Calculated properties

We ran r2SCAN+rVV10 on C14H12ClNO2 [P-1] and found that its calculated band gap is 2.6 eV.
When Cs3Ca2PaSe6 [C2/m, monoclinic] is calculated with r2SCAN + SOC, the valence spin splitting is 0.00 meV, the valence spin splitting coefficient α is 0.00 eV Å, the conduction spin splitting is 0.00 meV and the conduction spin splitting coefficient α is 0.00 eV Å.
When gadolinium phosphide [Fm-3m, cubic] is calculated with HSE06 hybrid DFT, the calculated band gap is 0.0 eV.
We ran r2SCAN meta-GGA on Ca2MnPt4Ge3 [P-4m2] and found that its electrons per atom (filled shells, Ge 4p) is 3.2 and its band centre from the Fermi level (filled shells, Ge 4p) is -3.93 eV.
We ran r2SCAN+rVV10 on C14H10CdN12S2 [C2/c] and found that its electrons per atom (filled shells, Cd 4d) is 10, its band centre from the valence band top (filled shells, Cd 4d) is -6.79 eV, its electrons per atom (filled shells, C 2p) is 2.4, its band centre from the valence band top (filled shells, C 2p) is -5.24 eV, its electrons per atom (filled shells, N 2p) is 3.4 and its band centre from the valence band top (filled shells, N 2p) is -4.11 eV.
When NbPd6Cu [P4/mmm, tetragonal] is calculated with r2SCAN meta-GGA, the bulk modulus is 193 GPa.
When CoNi4 [R-3m, rhombohedral] is calculated with r2SCAN meta-GGA, the formation energy is 0.0 eV per atom.
When C11H9BrCl2O2 [P-1, triclinic] is calculated with r2SCAN+rVV10 shifted to the HSE06 gap, the onset of direct absorption at 1 per μm is 3.56 eV, the calculated onset above band gap is 0.03 eV, the onset of direct absorption at 10 per μm is 3.56 eV, the direct absorption at 589 nm is 0.00 per μm and the efficiency of an ideal solar cell 0.5 μm thick by direct absorption is 1.0 %.